Calculated properties

Calculations on Ag4TiTe4 (I-42m) with B3LYP+SOC yield a cell volume per atom of 32 Å3/atom. With PBEsol, we obtain for YScIn2N4 (P4mm) a cell volume per atom of 13 Å3/atom.